Calculated properties

CsSn2Br5 (I4/mcm, No. 140) | vdW-DF-cx | formation energy per atom -1.43 eV per atom
Ag4AlGa3Te8 (Cm, No. 8) | PET-OMat-S (machine-learned potential) | formation energy per atom -0.25 eV per atom
SrZrPt2 (P4/mmm, No. 123) | DFT (PBEsol) | formation energy per atom -0.88 eV per atom
La2CrFeB8 (Amm2, No. 38) | r2SCAN meta-GGA | formation energy per atom -0.42 eV per atom
Ni10As2TeSe3 (Amm2, No. 38) | rev-vdW-DF2 | formation energy per atom -0.24 eV per atom
NiCu2Zn3 (P-3m1, No. 164) | HSE06 hybrid DFT (remark: doubtful: it includes the strain energy of another functional's geometry) | formation energy per atom -0.15 eV per atom
Cu6InSn (P-6m2) | r2SCAN meta-GGA | formation energy per atom 0.01 eV per atom
W3MoS4Te4 (Cm, No. 8), 2D sheet, 1L nanosheet | MACE-MPA-0 (machine-learned potential) (remark: doubtful: it includes the strain energy of another functional's geometry) | formation energy per atom -0.44 eV per atom
Rb3Li3Zn2CdS6 (F222, No. 22) | PET-MAD-S 1.6 (machine-learned potential) | formation energy per atom -1.33 eV per atom
FeNi3Ga12 (Amm2, No. 38) | HSE06 hybrid DFT (remark: doubtful: it includes the strain energy of another functional's geometry) | formation energy per atom -0.17 eV per atom
Ag2Te2S (C2/m, No. 12) | DFT (PBEsol) | formation energy per atom 0.03 eV per atom
Hf2Ni2BiSb (C2/m, No. 12) | r²SCAN+D3(BJ) | formation energy per atom -0.42 eV per atom